| formula | symmetry | theory | formation energy [eV atom⁻¹] |
|---|---|---|---|
| CsLiH₄SO₅ | Cm | MACE-MPA-0 (machine-learned potential) | -1.6 |